Computed values

r2SCAN+rVV10 gives InNbO4 in P2/c a magnetization M of 0.00 Bohr magnetons per atom.
HSE gives Cs2InAlF6 in Fm-3m a calculated minimum direct energy gap of 5.69 eV and a calculated energy gap including spin-orbit interaction of 5.31 eV.
r²SCAN gives Si4O7Te in P-62c a ρ of 2.39 g/cm³, an energy relative to competing phases of 55 meV atom⁻¹ and an atomization energy per atom of 6.00 eV/atom.
r²SCAN predicts that ZrHfMgCN₂ in No. 156 has a magnetization M of 0.00 Bohr magnetons per atom.
r2SCAN+rVV10 predicts that CdZn3O4 in Pmn21 has an enthalpy of formation of -1.54 eV/atom.
GGA-PBEsol predicts that NiWTi₂ in No. 225 has an enthalpy of formation of -0.19 eV/atom.
r2SCAN+rVV10 predicts that the (3 3 1) surface plane of Zn₂CuPt in No. 225 has a WF of 4.67 eV.
r²SCAN predicts that Zr₅Ge₂ in No. 15 has a magnetization M of 0.00 Bohr magnetons per atom.
r²SCAN predicts that the (2 1 1) surface plane of Sn₂Rh in No. 140 has a γ_surf of 0.91 J/m².
r²SCAN gives the (011̄2) surface plane of 3R delafossite CuYO₂ an ionisation energy of 4.57 eV.
r²SCAN predicts that LaRu2AsN in Cmcm has a G of 69 GPa and an E-modulus of 183 GPa.
HSE06 with spin-orbit coupling gives BiLiSe₂ in No. 166 an offset of the lowest direct bandgap above the fundamental bandgap (HSE06 hybrid functional with spin–orbit interaction) of 0.00 eV and a HSE06 energy gap without minus with spin-orbit interaction of 0.78 eV.